First-principles data

| compound | case | method | remark | result |
|---|---|---|---|---|
| initially bare (0001) surface of α-Al2O3 after O → 2 Br exchange at 5.1 O sites per nm² | cell area 1.37 nm² | r2SCAN+rVV10 | a rebuilt layer, which a real surface needn't reach | initial mean Bader charge of surface Al later bonded to 1 added Br 2.57 e; mean Bader charge of surface Al bonded to 1 added Br, after modification 2.55 e; initial mean bond distance to back-bonded O neighbors, intact bonds, for surface Al that takes up 1 added Br 1.824 Å; average length of the unbroken Al–O back bonds after surface modification, for surface Al atoms with 1 added Br attached 1.856 Å |
| amorphous HfO2 with 6.7 OH per nm², after adsorbing 6.7 HF per nm² | 1.20 nm² cell | r2SCAN+rVV10 | a rebuilt layer, which a real surface needn't reach; one patch of a glass that a learned potential made | initial mean Bader charge of surface O later bonded to 1 added H -1.34 e; mean Bader charge of surface O bonded to 1 added H, after modification -1.29 e; initial mean bond distance to back-bonded Hf neighbors, intact bonds, for surface O that takes up 1 added H 2.162 Å; average length of the unbroken O–Hf back bonds after surface modification, for surface O atoms with 1 added H attached 2.277 Å |
| NH2/NH3-terminated AlN(0001) (3:1, one ligand on every top Al) after HF adsorption at 4.0 nm⁻² | cell area 1.00 nm² | r2SCAN+rVV10 | the polar slab has an unscreened field | initial mean Bader charge of surface Al later bonded to 1 added F 2.50 e; mean Bader charge of surface Al bonded to 1 added F, after modification 2.53 e; initial mean bond distance to back-bonded N neighbors, intact bonds, for surface Al that takes up 1 added F 1.891 Å; average length of the unbroken Al–N back bonds after surface modification, for surface Al atoms with 1 added F attached 1.881 Å |
| initially clean Cu(111) after adsorption of 4.6 Cl atoms per nm² | cell area 0.66 nm² | r2SCAN+rVV10 | - | initial mean Bader charge of surface Cu later bonded to 1 added Cl -0.03 e; mean Bader charge of surface Cu bonded to 1 added Cl, after modification 0.15 e; mean Cu–Cu back-bond length before modification, for back bonds that stay intact, surface Cu bonded to 1 of the added Cl 2.513 Å; average backbond length to Cu after the modification for surface Cu bound to 1 of the added Cl (intact backbonds only) 2.520 Å |